Computed values

Within HSE06, Bi2La2O4SeS (space group Pm, monoclinic) is found to have an average bond length from Se to its 11 closest atoms of 3.346 Å and an average bond length from S to its 11 closest atoms of 3.352 Å.